Computed values

Mg2Pb2SSe3 (P3m1) by GGA-PBEsol → mean electronic relative permittivity 6.673, long-wavelength refractive index (mean over directions) 2.583
Ca$_2$ScNbO$_6$ (Fm-3m) by GGA-PBEsol → mean electronic relative permittivity 5.016, long-wavelength refractive index (mean over directions) 2.240, birefringence (extraordinary less ordinary index) 0.000
Ac$_2$AsH$_2$Br (P-3m1) by GGA-PBEsol (remark: doubtful) → mean electronic relative permittivity 8.210, long-wavelength refractive index (mean over directions) 2.865
TlCdFBr2 (P21/m) by r²SCAN → mean electronic relative permittivity 3.808, long-wavelength refractive index (mean over directions) 1.951
KAgF$_6$ (R-3m), at p = 1.5 GPa by LDA → mean electronic relative permittivity 3.254, long-wavelength refractive index (mean over directions) 1.804
CsHgBrCl2 (P21/m) by r²SCAN → mean electronic relative permittivity 2.631, long-wavelength refractive index (mean over directions) 1.622
La$_3$O$_4$Br (P4/mmm) by r2SCAN+D4 → mean electronic relative permittivity 4.075, long-wavelength refractive index (mean over directions) 2.019, birefringence (extraordinary less ordinary index) -0.156
Mg$_3$Te$_2$S (Cc) by r2SCAN+D3(BJ)-ATM → mean electronic relative permittivity 4.699, long-wavelength refractive index (mean over directions) 2.168
CdTe, [110] axis strained by +4.5%, remaining dimensions unchanged by r²SCAN (remark: doubtful) → mean electronic relative permittivity 7.689, long-wavelength refractive index (mean over directions) 2.773 [observed: unstrained CdTe (F-43m): refractive index = 2.67 (at 2000 nm); unstrained CdTe (zincblende, F-43m): electronic permittivity = 7.18]
LaYMo$_2$N$_6$ (Pm), uniaxial strain ∥ [001]: -2.4% by GGA-PBEsol (remark: doubtful) → mean electronic relative permittivity 8.104, long-wavelength refractive index (mean over directions) 2.847
In2SSe2 (I41md) by r²SCAN → mean electronic relative permittivity 4.819, long-wavelength refractive index (mean over directions) 2.195
ZrSi$_3$C$_4$ (P-4m2) by r²SCAN (remark: doubtful) → mean electronic relative permittivity 9.353, long-wavelength refractive index (mean over directions) 3.058
KTlS$_3$ (Cmc2$_1$), +2.25% shear deformation between [001] and [010] by GGA-PBEsol (remark: doubtful) → mean electronic relative permittivity 7.758, long-wavelength refractive index (mean over directions) 2.785
ScBiO4 (P2/c) by GGA-PBEsol (remark: doubtful) → mean electronic relative permittivity 6.329, long-wavelength refractive index (mean over directions) 2.516
Ga$_2$SiTe (I-42d), uniaxial strain ∥ [001]: +2% by r²SCAN (remark: doubtful) → mean electronic relative permittivity 12.39, long-wavelength refractive index (mean over directions) 3.519
RbKBaSrBr$_6$ (R3), cell parameters taken from RbKBaSrI$_6$ by r²SCAN → mean electronic relative permittivity 2.292, long-wavelength refractive index (mean over directions) 1.514, birefringence (extraordinary less ordinary index) 0.001